* rock salt cerium monoxide, Va$_{\mathrm{O}}^{×}$, Ce-rich limit, 32-atom supercell: SevenNet-l3i5 (machine-learned potential) formation energy E$_f$ 0.9 eV
* LiCl$_2$ in P$\bar{1}$, no. 2, (100) facet, thickness t = 14.0 Å: HISS ionization energy 8.7 eV
* NiCu in I41/amd, (001) surface, 15.7 Å film: r²SCAN total magnetic moment per atom 0.2 μB per atom
* Hf$_2$ZrSnS$_8$ in C2/m, no. 12, 2D form, 2L: r²SCAN+D3(BJ)-ATM+SOC cleavage energy 0.3 J m-2